{"compound": "CdZnNBr", "space_group": "R3m", "system": "(11-20) surface, 3.5 Å film", "method": "SCAN", "remark": "doubtful: it includes the strain energy of another functional's geometry", "surface energy σ [J m⁻²]": 0.4}
{"compound": "rhombohedral W₄Cr", "space_group": "R-3m, #166", "system": "(0001) facet, film 4.5 angstroms in thickness", "method": "GGA-PBE", "vacuum work function [eV]": 3.9}
{"compound": "trigonal MnNiTe₂", "space_group": "P-3m1, #164", "system": "(10-10) facet, film 3.5 angstroms in thickness", "method": "WC", "average DOS within approximately ±0.2 eV of the Fermi level [states/eV per atom]": 0.692, "spin polarisation in the vicinity of the Fermi level [%]": -12.82, "maximum site-projected spin moment [μ_B]": 4.255}
{"compound": "orthorhombic ordered Ge₀.₅Si₀.₅O₂", "space_group": "F222, #22", "method": "r²SCAN", "effective mass of electrons [m0]": 0.41}
{"compound": "rock salt NaI", "system": "(110) facet, film 11.3 angstroms in thickness", "experimental value": "NaI (Fm-3m): ionisation energy = 7.26 eV (photoelectric threshold)", "method": "HSE", "ionization potential (IP) [eV]": 6.3}
{"compound": "ε-Ti₂N", "system": "(100) facet, film 12.4 angstroms in thickness", "method": "GGA-PBEsol", "vacuum work function [eV]": 2.4}
{"compound": "orthorhombic MoB₄", "space_group": "Immm, #71", "system": "point defect V_B (q = 0), 40-atom supercell, B-rich conditions", "method": "revPBE", "remark": "doubtful: it includes the strain energy of another functional's geometry", "defect formation enthalpy ΔH_f [eV]": 2.3}
{"compound": "rhombohedral ordered Mg₀.₅Zn₀.₅O", "space_group": "R-3m, #166", "system": "(11-20) facet, film 9.1 angstroms in thickness", "method": "GGA-PBE", "electron affinity χ [eV]": 3.8}
{"compound": "Pt3Ge2", "space_group": "Cmcm", "method": "GGA-PBE", "ΔE_f [eV atom⁻¹]": -0.4}
{"compound": "monoclinic GeSi₂N₄", "space_group": "Pm, #6", "system": "point defect Sb_Si (site 3 of 4), 12.5% Sb doping", "method": "PW91", "calculated largest spacing between adjacent energy levels near the Fermi level [eV]": 1.680, "calculated electronic gap between occupied and empty levels [eV]": 0.000}
{"compound": "rhombohedral TlAuP₂", "space_group": "R3m, #160", "system": "point defect V_Au (q = 0), 28-atom supercell, referenced to the pure elements", "method": "GGA-PBEsol", "defect formation enthalpy ΔH_f [eV]": -0.8}
{"compound": "zinc blende GaN", "system": "(110) facet, film 8.0 angstroms in thickness", "experimental value": "bulk GaN (zincblende, F-43m): band gap = 3.28 eV", "method": "GGA-PBEsol", "calculated VBM–CBM gap [eV]": 1.4}
{"compound": "tetragonal ZnTi₄As₄Se", "space_group": "I4/mmm, #139", "system": "(001) facet, film 5.1 angstroms in thickness", "method": "GGA-PBEsol", "surface energy σ [J m⁻²]": 0.7}
{"compound": "rhombohedral AgCu₃O₂", "space_group": "R-3m, #166", "system": "point defect Hg_Ag, 1 out of 4", "method": "GGA-PBE", "average of the 2 shortest interatomic distances from the doping site [Å]": 2.689, "lattice volume change on a per-atom basis [%]": 3.212}
{"compound": "Ta2MoC3", "space_group": "C2/m", "method": "LDA", "ΔE_f [eV atom⁻¹]": -0.4}
{"compound": "trigonal NbMoW", "space_group": "P-3m1, #164", "method": "SCAN", "remark": "doubtful: it includes the strain energy of another functional's geometry", "mixing enthalpy with respect to P-3m1 NbMo₂ and P-3m1 NbW₂ [meV/atom]": -1.756}
{"compound": "monoclinic BiSb₃Se₄Te₂", "space_group": "Pm, #6", "system": "2D sheet, 2 layers thick", "method": "HSE06@PBE", "ionization potential (IP) [eV]": 5.4}
{"compound": "tetragonal CoNiSi₄", "space_group": "P4/mmm, #123", "system": "(101) facet, film 6.2 angstroms in thickness", "method": "WC", "calculated VBM–CBM gap [eV]": 0.0}
{"compound": "rhombohedral NaCoOTe", "space_group": "R3m, #160", "system": "(11-20) facet, film 4.9 angstroms in thickness", "method": "r²SCAN", "remark": "doubtful: the cells may differ in a second way, such as a distortion that only some of them made, so their differences needn't come from the stated change", "maximum site-projected spin moment [μ_B]": 2.476}
{"compound": "MoPt2", "space_group": "Immm", "system": "(010) surface, 7.9 Å film", "method": "GGA-PBEsol", "vacuum work function [eV]": 5.0}
{"compound": "6H-ZnS", "system": "(10-10) facet, film 7.6 angstroms in thickness", "experimental value": "ZnS (zincblende, F-43m): electron affinity = 3.9 eV", "method": "PBE+D4", "electron affinity χ [eV]": 4.1}
{"compound": "hexagonal TaSnS₂", "space_group": "P6₃/mmc, #194", "system": "point defect Oᵢ (q = 0), 32-atom supercell, referenced to the pure elements", "method": "SevenNet-l3i5 (machine-learned potential)", "defect formation enthalpy ΔH_f [eV]": -2.0}
{"compound": "monoclinic MgSn₅O₆", "space_group": "Pm, #6", "system": "2D sheet, layer number N = 1", "method": "PBE+D3(BJ)", "remark": "doubtful", "hole effective mass m_h* harmonically averaged over directions [m0]": 4.610}
{"compound": "4H-SnS₂", "system": "2D sheet, 2 layers thick", "experimental value": "SnS2 (P-3m1): electron affinity = 4.16 eV (single crystal, 300 K, slight surface contamination, possible band bending, XPS and IPES)", "method": "HSE06@PBE", "electron affinity χ [eV]": 5.0}
{"compound": "tetragonal TiVMnFe", "space_group": "P4mm, #99", "method": "GGA-PBE", "mean magnitude of the group velocity on the Fermi surface [10⁵ m/s]": 3.598}
{"compound": "orthorhombic PtNiSi₂", "space_group": "Pmn2₁, #31", "system": "(100) facet, film 3.5 angstroms in thickness", "method": "PET-OMAD-S (machine-learned potential)", "surface energy σ [J m⁻²]": 1.7}
{"compound": "LaIrSi3", "space_group": "I4mm", "system": "neutral Ir-on-Si antisite (5-fold site), 25-atom cell, from the pure elements", "method": "optB88-vdW", "remark": "doubtful: it includes the strain energy of another functional's geometry", "defect formation enthalpy ΔH_f [eV]": -0.4}
{"compound": "MgCd3Zn2S6", "space_group": "P1", "system": "neutral Cd vacancy (site 3 of 3), 24-atom cell", "method": "PBE+D3(BJ)", "remark": "doubtful: the moment doesn't fit the electron count, so bands are partly filled on this k-mesh", "total magnetic moment per cell [μ_B]": 1.866, "maximum site-projected spin moment [μ_B]": 0.409}
{"compound": "orthorhombic Ba₂TiNbO₆", "space_group": "Cmmm, #65", "method": "GGA-PBEsol", "average DOS within approximately ±0.4 eV of the Fermi level [states/eV per atom]": 0.213}
{"compound": "tetragonal Sc₂BiO₄Br", "space_group": "P4/mmm, #123", "method": "optB88-vdW", "remark": "doubtful: it includes the strain energy of another functional's geometry", "ΔE_f [eV atom⁻¹]": -2.7}
{"compound": "orthorhombic ordered GeSe₀.₅Te₀.₅", "space_group": "Pmc2₁, #26", "system": "2D sheet, 3 layers thick", "method": "HSE06@PBE", "remark": "doubtful: the cells may differ in a second way, such as a distortion that only some of them made, so their differences needn't come from the stated change", "ionization potential (IP) [eV]": 4.0}
{"compound": "trigonal GaAl₂Sb₃", "space_group": "P3m1, #156", "system": "point defect Cd_Al (site 1 of 2), 1 out of 8", "method": "r²SCAN", "a-axis lattice constant [Å]": 4.367, "unit-cell parameter c [Å]": 10.77, "average of the 4 shortest interatomic distances from the doping site [Å]": 2.774, "lattice volume change on a per-atom basis [%]": 1.069}